{"compound": "magnesite (MgCO₃)", "system": "ε_biax = +1.5% in the (0001) plane", "method": "GLLB-SC", "mean electron effective mass [m_e]": 1.84}
{"compound": "BaInSb", "space_group": "P3m1", "method": "GGA-PBEsol", "mean electron effective mass [m_e]": 0.28}
{"compound": "LiLuSeTe", "space_group": "P3m1", "method": "r²SCAN", "remark": "doubtful", "mean electron effective mass [m_e]": 0.73}
{"compound": "LaAuS₂", "space_group": "P2₁/m", "method": "r²SCAN", "mean electron effective mass [m_e]": 0.55}
{"compound": "Cs₂MgI₂Br₂", "space_group": "I4/mmm", "method": "r²SCAN", "mean electron effective mass [m_e]": 0.40}
{"compound": "Cs2NaAlBr5F", "space_group": "I4mm", "method": "GGA-PBEsol", "mean electron effective mass [m_e]": 0.35}
{"compound": "YAgSSe", "space_group": "P2₁", "method": "GGA-PBEsol", "mean electron effective mass [m_e]": 0.39}
{"compound": "B₂CSe", "space_group": "I-42d", "method": "HSE", "mean electron effective mass [m_e]": 0.32}
{"compound": "InGa₂Al₃P₆", "space_group": "P3m1", "method": "GGA-PBEsol", "remark": "doubtful", "mean electron effective mass [m_e]": 0.19}
{"compound": "Cd₂Be₂STe₃", "space_group": "P3m1", "method": "vdW-DF3-opt1", "mean electron effective mass [m_e]": 0.16}
{"compound": "La2Si2O7", "space_group": "C2/m", "method": "LDA+U", "mean electron effective mass [m_e]": 0.61}
{"compound": "CsGaSe₂", "space_group": "C2", "method": "r2SCAN+D3(BJ)-ATM", "mean electron effective mass [m_e]": 0.32}